With r2SCAN+rVV10, we obtain for initially bare InP(110), after adsorbing 4.1 Br per nm² (1.47 nm² cell) (remark: a rebuilt layer, which a real surface needn't reach; from a provisional projection) a mean Br-In ICOHP for added Br bonded to 1 In of -4.82 eV and an avg. Br-In bond order from ICOBI, added Br on 1 In of 0.80.